Crystal; System; Theory; Remark; Core-level Mo 3d5/2 binding energy (from the Fermi level, calibrated to one measured line) [eV]; Core-level Mo 3d5/2 binding-energy shift (relative to the substrate's own line) [eV]
clean Mo(110) surface; "surface Mo atom (bonded to 10 Mo, and to Se of the adsorbate; level with the adsorbate-free surface's top heavy atom; one of 3 alike) beside reacted H2Se (split into Se (on Mo) and 2 × H (on Mo)), coverage 0.89 × 10¹⁴ cm⁻²"; PBEsol ΔSCF on r2SCAN+rVV10 geometries; "its lab check passed, but had no case like this; other products may be lower"; 227.75; -0.14